{"compound": "gamma-Nb4N3", "method": "r2SCAN + Boltzmann transport with electron-phonon scattering", "remark": "this method missed its lab check; the phonons aren't converged", "electron-phonon resistivity at 295 K along [100] [uOhm cm]": 33.3, "ρ_ph along the c axis at 295 K [uOhm cm]": 41.5, "phonon-limited electrical resistivity at 295 K from the direction-averaged conductivity [uOhm cm]": 35.7, "λ_mfp at 295 K, from ρλ/ρ_e-ph [nm]": 3.01}
{"compound": "LiRh3", "space_group": "Imm2, no. 44", "system": "axes a < c < b", "method": "RPBE + Boltzmann transport with electron-phonon scattering", "remark": "the same calculation in r2SCAN missed its lab check", "electron-phonon resistivity at 295 K along [100] [uOhm cm]": 8.85, "b-axis phonon-limited resistivity at 295 K [uOhm cm]": 21.4, "ρ_ph along the c axis at 295 K [uOhm cm]": 14.0, "phonon-limited electrical resistivity at 295 K from the direction-averaged conductivity [uOhm cm]": 13.0, "λ_mfp at 295 K, from ρλ/ρ_e-ph [nm]": 5.08}
{"compound": "L12 ScPt3", "space_group": "Pm-3m", "method": "r2SCAN + Boltzmann transport with electron-phonon scattering", "remark": "this method missed its lab check", "electron-phonon resistivity ρ_e-ph at T = 295 K [uOhm cm]": 16.0, "λ_mfp at 295 K, from ρλ/ρ_e-ph [nm]": 6.34}
{"compound": "Rh2P", "space_group": "Fm-3m", "method": "RPBE + Boltzmann transport", "remark": "the same calculation in r2SCAN missed its lab check", "electron-phonon resistivity ρ_e-ph at T = 295 K [uOhm cm]": 4.40, "electron-phonon resistivity ρ_e-ph at T = 373 K [uOhm cm]": 5.72, "electron-phonon resistivity ρ_e-ph at T = 673 K [uOhm cm]": 10.7}
{"compound": "CaZn5", "space_group": "P6/mmm", "method": "PBEsol + Boltzmann transport", "remark": "the same calculation in r2SCAN missed its lab check", "electron-phonon resistivity at 295 K along [100] [uOhm cm]": 13.8, "ρ_ph along the c axis at 295 K [uOhm cm]": 9.28, "direction-averaged phonon-limited resistivity at 295 K [uOhm cm]": 11.9}
{"compound": "OsAl", "space_group": "Pm-3m", "method": "r2SCAN+SOC + Boltzmann transport", "remark": "the same calculation in r2SCAN missed its lab check", "electron-phonon resistivity ρ_e-ph at T = 295 K [uOhm cm]": 7.75, "electron-phonon resistivity ρ_e-ph at T = 373 K [uOhm cm]": 9.98, "electron-phonon resistivity ρ_e-ph at T = 673 K [uOhm cm]": 18.4}
{"compound": "rocksalt hafnium(III) nitride", "method": "PBEsol + Boltzmann transport with electron-phonon scattering", "remark": "the same calculation in r2SCAN missed its lab check", "electron-phonon resistivity ρ_e-ph at T = 295 K [uOhm cm]": 10.7, "λ_mfp at 295 K, from ρλ/ρ_e-ph [nm]": 6.03}
{"compound": "Sc3MgRu2", "space_group": "P4/mmm, no. 123", "method": "RPBE + Boltzmann transport", "remark": "the same calculation in r2SCAN missed its lab check", "electron-phonon resistivity at 295 K along [100] [uOhm cm]": 14.0, "ρ_ph along the c axis at 295 K [uOhm cm]": 10.5, "direction-averaged phonon-limited resistivity at 295 K [uOhm cm]": 12.6}
{"compound": "SnP (tin monophosphide)", "space_group": "I4mm, no. 107", "method": "PBEsol + Boltzmann transport", "remark": "the same calculation in r2SCAN missed its lab check", "electron-phonon resistivity at 295 K along [100] [uOhm cm]": 5.50, "ρ_ph along the c axis at 295 K [uOhm cm]": 27.9, "direction-averaged phonon-limited resistivity at 295 K [uOhm cm]": 7.51}
{"compound": "Li2AgPb", "space_group": "F-43m, no. 216", "method": "PBEsol + Boltzmann transport with electron-phonon scattering", "remark": "the same calculation in r2SCAN missed its lab check", "electron-phonon resistivity ρ_e-ph at T = 295 K [uOhm cm]": 11.7, "λ_mfp at 295 K, from ρλ/ρ_e-ph [nm]": 10.8}
{"compound": "Heusler Ni2ZrIn", "space_group": "Fm-3m", "method": "r2SCAN + Boltzmann transport with electron-phonon scattering", "remark": "this method missed its lab check", "electron-phonon resistivity ρ_e-ph at T = 295 K [uOhm cm]": 48.1, "λ_mfp at 295 K, from ρλ/ρ_e-ph [nm]": 2.21}
{"compound": "CaPt5", "space_group": "P6/mmm, no. 191", "method": "r2SCAN + Boltzmann transport", "remark": "this method missed its lab check", "electron-phonon resistivity at 295 K along [100] [uOhm cm]": 20.6, "ρ_ph along the c axis at 295 K [uOhm cm]": 13.4, "direction-averaged phonon-limited resistivity at 295 K [uOhm cm]": 17.5}
{"compound": "Pt2Si (diplatinum silicide)", "space_group": "I4/mmm, no. 139", "method": "PBEsol + Boltzmann transport", "remark": "the same calculation in r2SCAN missed its lab check", "electron-phonon resistivity at 295 K along [100] [uOhm cm]": 4.64, "ρ_ph along the c axis at 295 K [uOhm cm]": 3.34, "direction-averaged phonon-limited resistivity at 295 K [uOhm cm]": 4.11}
{"compound": "Ag3O", "space_group": "P-31m, no. 162", "method": "r2SCAN + Boltzmann transport with electron-phonon scattering", "remark": "this method missed its lab check; it has a gap, or nearly one, in some functional, so may be no metal", "electron-phonon resistivity at 295 K along [100] [uOhm cm]": 67.8, "ρ_ph along the c axis at 295 K [uOhm cm]": 42.7, "phonon-limited electrical resistivity at 295 K from the direction-averaged conductivity [uOhm cm]": 56.7, "λ_mfp at 295 K, from ρλ/ρ_e-ph [nm]": 11.0}
{"compound": "A7 P", "space_group": "R-3m", "method": "PBEsol + Boltzmann transport with electron-phonon scattering", "remark": "without dispersion, so weakly bound layers or chains may lie too far apart", "electron-phonon resistivity at 295 K along [100] [uOhm cm]": 24.0, "ρ_ph along the c axis at 295 K [uOhm cm]": 32.7, "phonon-limited electrical resistivity at 295 K from the direction-averaged conductivity [uOhm cm]": 26.3, "λ_mfp at 295 K, from ρλ/ρ_e-ph [nm]": 7.96}
{"compound": "B2 LiPd", "method": "RPBE + Boltzmann transport with electron-phonon scattering", "remark": "the same calculation in r2SCAN missed its lab check", "electron-phonon resistivity ρ_e-ph at T = 295 K [uOhm cm]": 3.09, "λ_mfp at 295 K, from ρλ/ρ_e-ph [nm]": 35.7}
{"compound": "Zr2Ag", "space_group": "I4/mmm", "method": "PBEsol + Boltzmann transport with electron-phonon scattering", "remark": "the same calculation in r2SCAN missed its lab check", "electron-phonon resistivity at 295 K along [100] [uOhm cm]": 29.9, "ρ_ph along the c axis at 295 K [uOhm cm]": 22.0, "phonon-limited electrical resistivity at 295 K from the direction-averaged conductivity [uOhm cm]": 26.7, "λ_mfp at 295 K, from ρλ/ρ_e-ph [nm]": 5.17}
{"compound": "NiH (nickel monohydride)", "space_group": "Fm-3m, no. 225", "method": "RPBE + Boltzmann transport with electron-phonon scattering", "remark": "the same calculation in r2SCAN missed its lab check", "electron-phonon resistivity ρ_e-ph at T = 295 K [uOhm cm]": 5.87, "λ_mfp at 295 K, from ρλ/ρ_e-ph [nm]": 12.4}
{"compound": "L12 TaIr3", "space_group": "Pm-3m", "method": "RPBE + Boltzmann transport with electron-phonon scattering", "remark": "the same calculation in r2SCAN missed its lab check", "electron-phonon resistivity ρ_e-ph at T = 295 K [uOhm cm]": 8.87, "λ_mfp at 295 K, from ρλ/ρ_e-ph [nm]": 15.3}
{"compound": "PtAg3", "space_group": "Pm-3m", "method": "RPBE + Boltzmann transport", "remark": "the same calculation in r2SCAN missed its lab check", "electron-phonon resistivity ρ_e-ph at T = 295 K [uOhm cm]": 3.14, "electron-phonon resistivity ρ_e-ph at T = 373 K [uOhm cm]": 3.97, "electron-phonon resistivity ρ_e-ph at T = 673 K [uOhm cm]": 7.04}
{"compound": "YCo2Si2", "space_group": "I4/mmm, no. 139", "method": "r2SCAN+SOC + Boltzmann transport", "remark": "the same calculation in r2SCAN missed its lab check", "electron-phonon resistivity at 295 K along [100] [uOhm cm]": 16.4, "ρ_ph along the c axis at 295 K [uOhm cm]": 7.96, "direction-averaged phonon-limited resistivity at 295 K [uOhm cm]": 12.1}
{"compound": "MgAg2Cd", "space_group": "Fm-3m", "method": "r2SCAN + Boltzmann transport", "remark": "this method missed its lab check", "electron-phonon resistivity ρ_e-ph at T = 295 K [uOhm cm]": 4.39, "electron-phonon resistivity ρ_e-ph at T = 373 K [uOhm cm]": 5.60, "electron-phonon resistivity ρ_e-ph at T = 673 K [uOhm cm]": 10.2}
{"compound": "θ-copper dialuminide", "space_group": "I4/mcm, no. 140", "method": "PBEsol + Boltzmann transport", "remark": "the same calculation in r2SCAN missed its lab check", "electron-phonon resistivity at 295 K along [100] [uOhm cm]": 5.07, "ρ_ph along the c axis at 295 K [uOhm cm]": 4.88, "direction-averaged phonon-limited resistivity at 295 K [uOhm cm]": 5.01}
{"compound": "B2 YRh", "space_group": "Pm-3m, no. 221", "method": "RPBE + Boltzmann transport with electron-phonon scattering", "remark": "the same calculation in r2SCAN missed its lab check; may not be converged", "electron-phonon resistivity ρ_e-ph at T = 295 K [uOhm cm]": 6.50, "λ_mfp at 295 K, from ρλ/ρ_e-ph [nm]": 23.6}